When a Cl atom (bonded to Si, and to Zr of the surface; accepting an H bond from O) of intact adsorbed SiH2Cl2 on surface-hydroxylated m-ZrO2(-111) (4.5 OH_br/nm²) (areal coverage of 0.75 per square nanometer) is calculated with r2SCAN+rVV10 (remark: at best metastable, as a reacted form is lower; a bond of the surface opens), the d(Cl–Si) is 2.37 Å, the Cl(adsorbate)-Zr(surface) bond distance is 2.83 Å, the H···A distance as acceptor A in O–H···A is 2.31 Å and the height relative to the topmost heavy atom of the surface before adsorption is 1.1 Å. We ran r2SCAN+rVV10 on a Cl atom (in Cl3Si; bonded to Si) of the adsorbed product of the step SiCl3* → SiCl2* + Cl* (earlier: Si2Cl6 dissociates at its bond to SiCl3; SiCl3 = trichlorosilyl) on bare TiN (100) substrate (areal coverage of 0.86 per square nanometer) (remark: the program warned about the relaxation's electronic state; the product may have lower forms) and found that its d(Cl–Si) is 2.07 Å and its height relative to the topmost heavy atom of the surface before adsorption is 4.3 Å.